Simulation summary

RhCo in R-3m by PW91 → volume per atom 12.8 A^3/atom
In2AgNaS4 in C2/m by DFT-LDA → calculated Eg 0.72 eV
VNaKF6 in F-43m, under biaxial strain of -2% in the (001) plane by rSCAN → net magnetic moment μ 0.11 μB per atom
As3In2GaSe6Te3, sheet by HSE (remark: doubtful) → IP 5.06 eV
epsilon-FeSi-type nickel monosilicide, under biaxial strain of -1% in the (001) plane by PET-OMat-S (machine-learned potential) → energy relative to the unstrained structure 0.995 meV per atom, half-trace of the in-plane stress tensor (compression negative) -1.340 GPa
ordered AlP0.75As0.25 in R3m by BLYP → E_f -0.86 eV/atom
In3Se2S in Cm by PBE0@PBE → calculated Eg 1.59 eV
BiScSe2Te, 2D slab by SevenNet-0 (machine-learned potential) → lowest optical phonon frequency at Γ (imaginary shown as negative) 30.93 cm-1
SnPtS2Se2, sheet by rVV10 (remark: doubtful) → electron affinity χ 5.14 eV
AlInO3 in R3c by HSE06@PBE → calculated Eg 4.08 eV
SnMnCl6 in R3, +3% (0001) biaxial strain, out-of-plane dimension fixed by r²SCAN → largest atomic spin magnetic moment 4.420 μB
Al2Zn3Pd3 in Pmm2, at p = 9 GPa by DFT-LDA → density of states at the Fermi level 0.279 states/eV per atom
bismuth(III) sulfide in R-3m, +2% axial strain along [11-20] at fixed cross-section by CHGNet 0.3.0+D3(BJ) (machine-learned potential) → energy relative to the unstrained structure 1.126 meV per atom, axial stress under uniaxial loading (tensile positive) 0.798 GPa
LiMn2S4 in Fd-3m by GGA-PBE → a-axis lattice constant 9.871 angstrom, calculated density 3.385 g/cm3, average nearest-neighbour interatomic distance 2.350 angstrom
La2Au2GePb in P3m1 by GGA-PBE → volume per atom 25.8 A^3/atom
SiTeO4 in Cmmm, at p = 15 GPa by GGA-PBE → a-axis lattice constant 6.605 angstrom, b lattice parameter 6.563 angstrom, lattice constant c 2.905 angstrom, calculated density 5.795 g/cm3, average nearest-neighbour interatomic distance 1.841 angstrom, minimum first-shell distance around O 1.742 angstrom